Computed values

MgZn<sub>4</sub>S<sub>3</sub>Te<sub>2</sub> (space group I-4m2, tetragonal), using the MgCd<sub>4</sub>S<sub>3</sub>Te<sub>2</sub> cell parameters | HSE06 | computed smallest direct gap 1.690 eV